Simulation summary

Compound & Case & Functional & Highest occupied level of the slab (after the step, with any gaseous product gone, relative to vacuum) [eV] & Lowest unoccupied level of the slab (after the step, with any gaseous product gone, relative to vacuum) [eV] & Change in the cell's outward dipole (after the step, with any gaseous product gone, from the surface before the step) [e Å] \\
\hline
OH-terminated α-cristobalite SiO$_{2}$(101) with 4.9 OH nm⁻² as single silanols & reaction O-Si(OEt)3* + NH2 → O-Si(OEt)2(OCHMe)* + NH3 (hydrogen abstraction by a radical; following O-H* + Si(OEt)4 → O-Si(OEt)3* + EtOH; the grafted Si is bonded to one O of the surface), periodic cell with a 1.63 nm² cross section & r2SCAN+rVV10 & -4.22 & -1.31 & 0.00 \\